Computed values

crystal	space group	case	method	total spin-up minus spin-down population of the F atoms [electrons]	total spin-up minus spin-down population of the O atoms [electrons]	total spin-up minus spin-down population of the Zr atoms [electrons]
monoclinic ZrO2	P21/c	F on O's site next to F on O's site, charge +1, spin 1/2, on the O site with 3 Zr at a mean 2.09 Å and the O site with 3 Zr at a mean 2.09 Å, about C1 symmetry	r2SCAN on HSE06 geometries	0.05	0.25	0.69